crystal; space group; system; theory; remark; result
Al2SnSe (aluminum tin selenide); I-42d, tetragonal; +1% biaxial strain in the (110) plane; r2SCAN; -; out-of-plane strain normal to (110) -0.556 %
CuInSn; P42/mmc; -; HSE06; without LO-TO splitting; top zone-centre optical mode 163 cm^-1
NiAs-type ScTe; -; -; LAK; -; near-Fermi-level density of states (DOS, window half-width ≈ 0.2 eV) 0.757 states/eV per atom
CsHgSb; R3m; -; PBEsol; without LO-TO splitting; top zone-centre optical mode 126 cm^-1